DFT results

At the DFT-HSE06 level, Ga2AlAsTe3 [Cm, #8] shows an E_f of -0.5 eV per atom.